ZrO2 (space group P21/c), Ag migration by the interstitial mechanism, monoclinic, charge +1 by r2SCAN => Em (3D) 2.33 eV
Ga2O3, Si migration by the vacancy mechanism, β-phase, on Ga's site, paired with a vacancy of Ga, charge -2 by RPA+ on r2SCAN's orbitals (remark: r2SCAN's barrier changed by +0.40 eV from the smaller supercell to the larger, so it may not be converged in the cell's size; this method missed its lab check) => energy barrier for diffusion within the (1 0 0) plane 3.16 eV
diamond-cubic silicon (space group Fd-3m), Mg interstitial migration, q = +2 by HSE06 => Em (3D) 1.07 eV
bulk 2H-tungsten disulphide (space group P6_3/mmc), H interstitial migration, q = +1 by r2SCAN => migration energy barrier Em parallel to the (0 0 1) plane 0.28 eV, upper bound on the 3D migration barrier 1.02 eV
wurtzite gallium(III) nitride, Hf interstitial migration, q = +2 by HSE06 (remark: In r2SCAN a form with the displaced host atom further from the guest, or the host further rearranged, lies up to 0.1 eV below the lowest compact form; this method missed its lab check) => energy barrier for diffusion within the (0 0 1) plane 1.96 eV
SiC, P migration by the interstitial mechanism, 3C, charge +1, unpaired electrons: 2 by CCSD(T) embedded in RPA+ (remark: If the spin changes on the way, to 0 unpaired electrons, the barrier in HSE06 could be as low as 2.20 eV; The program warned of lost_moment; The region's orbitals weren't clearly set apart from the rest in both structures, so the two regions may not be alike; this method missed its lab check) => Em (3D) 2.17 eV
C (space group Fd-3m), Na migration by the interstitial mechanism, diamond-cubic, charge +1 by r2SCAN => Em (3D) 2.00 eV
θ-aluminium oxide, H interstitial migration, q = -1 by CCSD(T) embedded in RPA+ (remark: this method missed its lab check) => [0 1 0] migration barrier 1.37 eV